First-principles data

rev-vdW-DF2 predicts that HCOOH* decomposition to COOH* + H* over Ru(0001) in the presence of coadsorbed ethylcyclopentadienyl (EtCp) at 1.9 nm⁻² (surface cell area 1.59 nm²) has a C-H distance in the transition state (breaking bond) of 1.35 Å, a magnitude of the transition state's imaginary frequency (rigid slab) of 266 cm-1, a net Bader charge on the adsorbate in the transition state of -0.64 e and a zero-point correction to the forward barrier of -0.11 eV.